Simulation summary

Within transition-state theory on rev-vdW-DF2//r2SCAN+rVV10, the reaction O-H* + MoCl5 → O-MoCl4* + HCl on hydroxylated α-cristobalite SiO2(101) (4.9 single silanols/nm²) (in-plane cell area 1.63 nm², pressure of the gas 10 Pa) (remark: this method missed its lab check on sticking probabilities; a higher saddle may lie on the way) is found to have a log kb (base 10, backward reaction, s⁻¹) at 250 °C of 12.6 and a log10 of the reaction probability at 250 °C of 0.0. Within transition-state theory on ωB97M-V//r2SCAN+rVV10, the reaction O-H* + HfCp(NMe2)3 → O-Hf(C5H5)(NMe2)2* + HNMe2 (HfCp(NMe2)3 = (cyclopentadienyl)tris(dimethylamido)hafnium) at a full inhibitor layer of iodoethane (bound by EtI → C2H5* + I*; 1.7 per nm²) on amorphous HfO2 with 6.7 OH per nm² (1.19 nm² cell, gas at 10 Pa) (remark: not checked against measurements; a spectator ligand has slipped on or left its metal; from a constrained structure, not a true saddle; one patch of a glass that a learned potential made; with estimated vibrations) is found to have a log kb (base 10, backward reaction, s⁻¹) at 250 °C of 6.8. The reaction Ru(tmm)(CO)3 → Ru(tmm)(CO)2* + CO* (Ru(tmm)(CO)3 = tricarbonyl(trimethylenemethane)ruthenium) at a full inhibitor layer of methanethiol (bound by MeSH → CH3S* + ½ H2; 6.3 per nm²) on bare Ru(0001) (1.57 nm² cell, gas at 10 Pa) was studied in transition-state theory on r2SCAN+rVV10 (remark: not checked against measurements; a spectator ligand has slipped on or left its metal; from a constrained structure, not a true saddle; the inhibitors move aside, over an unknown barrier; the top may be a constrained point on the way into the layer; with estimated vibrations), where its log kb (base 10, backward reaction, s⁻¹) at 250 °C equals -0.3. The reaction WCl5 → WCl4* + Cl* at a full inhibitor layer of aniline (bound by aniline → C6H6N* + ½ H2; 4.5 per nm²), less one molecule per cell, on pristine TiN(100) (in-plane cell area 1.78 nm², pressure of the gas 10 Pa) was studied in transition-state theory on r2SCAN+rVV10 (remark: not checked against measurements; from a constrained structure, not a true saddle; with estimated vibrations), where its log kb (base 10, backward reaction, s⁻¹) at 400 °C equals 4.0 and its log10 of the reaction probability at 400 °C equals 0.0. Within transition-state theory on rev-vdW-DF2//r2SCAN+rVV10, the reaction Mo(NtBu)2(NMe2)2 → Mo(NtBu)2(NMe2)* + NMe2* (Mo(NtBu)2(NMe2)2 = bis(tert-butylimido)bis(dimethylamido)molybdenum) at a full inhibitor layer of bis(dimethylamino)dimethylsilane (bound by SiMe2(NMe2)2 → SiC4H12N* + C2H6N*; 1.3 per nm²), less one molecule per cell, on bare (110) face of tungsten (in-plane cell area 1.48 nm², pressure of the gas 10 Pa) (remark: not checked against measurements; an unconfirmed saddle; the inhibitors move aside, over an unknown barrier; with estimated vibrations) is found to have a log kb (base 10, backward reaction, s⁻¹) at 250 °C of 7.3 and a log10 of the reaction probability at 250 °C of 0.0. The reaction O-H* + MoCl5 → O-MoCl4* + HCl at a full inhibitor layer of acetylacetone (enol) (bound by Hacac + OH* → C5H7O2* + H2O; 3.6 per nm²) on amorphous Al2O3 with 7.2 OH per nm² (1.11 nm² cell, gas at 10 Pa) was studied in transition-state theory on rev-vdW-DF2//r2SCAN+rVV10 (remark: not checked against measurements; a surface atom is drawn up, over an unknown barrier; an unconfirmed saddle; one patch of a glass that a learned potential made; the slab has a lower form; with estimated vibrations), where its log kb (base 10, backward reaction, s⁻¹) at 400 °C equals 2.6 and its log10 of the reaction probability at 400 °C equals -15.4. The reaction HfCp(NMe2)3 → C11H22HfN3* + H* (by C-H scission; HfCp(NMe2)3 = (cyclopentadienyl)tris(dimethylamido)hafnium) at a full inhibitor layer of aniline (bound by aniline → C6H6N* + ½ H2; 5.4 per nm²), less one molecule per cell, on bare (111) face of copper (in-plane cell area 1.48 nm², pressure of the gas 10 Pa) was studied in transition-state theory on rev-vdW-DF2//r2SCAN+rVV10 (remark: not checked against measurements; a product has no bond to the surface, and might desorb; an unconfirmed saddle; with estimated vibrations), where its log kb (base 10, backward reaction, s⁻¹) at 250 °C equals -3.2. The reaction MoCl5 → MoCl4* + Cl* at a full inhibitor layer of pivalic acid (bound by tBuCOOH → C5H9O* + O* + ½ H2; 2.6 per nm²) on bare (110) face of molybdenum (in-plane cell area 1.54 nm², pressure of the gas 10 Pa) was studied in transition-state theory on optB88-vdW//r2SCAN+rVV10 (remark: not checked against measurements; from a constrained structure, not a true saddle; other bonds change too; the inhibitors move aside, over an unknown barrier; the top may be a constrained point on the way into the layer; with estimated vibrations), where its log kb (base 10, backward reaction, s⁻¹) at 400 °C equals 5.9.